Within HISS, an O dangling bond (backed by one Hf) near the interface of amorphous HfO$_{2}$ on monolayer WSe$_{2}$ (1.3 Å into the amorphous HfO2 from interface 1) (remark: one site in one model; a metastable level in HSE06; the same calculation in HSE06 missed its lab check) is found to have a +1/0 transition energy above the valence-band top of single-layer WSe$_{2}$ of 0.29 eV and a 0/-1 transition energy above the valence-band top of single-layer WSe$_{2}$ of 0.18 eV.